Within MACE-MPA-0 (machine-learned potential), TaWCN [Cm] is found to have an atomic volume of 10.6 Å3/atom.